Crystal, System, Theory, Remark, Defect-induced shift of the same atom's O K-edge onset [eV], O K-edge XAS spectral centroid relative to that of the same atom in the absence of the defect [eV]
amorphous indium gallium zinc oxide with an atomic ratio of In:Ga:Zn = 3:2:1, "O atom (of a hydroxyl; neighbours Zn at 2.14 Å (which has 5 O), In at 2.18 Å (5 O), In at 2.36 Å (6 O), In at 2.50 Å (6 O); H at 0.978 Å; 0.98 Å from the defect) at interstitial H (charge +1; as a hydroxyl; nearest metals In at 2.3 Å, In at 2.5 Å, In at 2.6 Å, Zn at 2.7 Å and In at 2.8 Å)", r2SCAN with a full core hole, such values missed their lab check; a learned potential made the glass, 1.96, 0.91
amorphous indium gallium zinc oxide with an atomic ratio of In:Ga:Zn = 1:4:1, "O atom (neighbours Ga at 1.84 Å (which has 4 O), Ga at 1.90 Å (5 O), Ga at 1.91 Å (3 O); 2.96 Å from the defect) at an O vacancy (charge 0; the missing O was bonded to 1 In and 2 Ga; nearest metals Ga at 1.3 Å, Ga at 1.7 Å, In at 2.5 Å, Ga at 3.1 Å and Ga at 3.4 Å)", r2SCAN with a full core hole, such values missed their lab check; a learned potential made the glass, -0.40, -0.05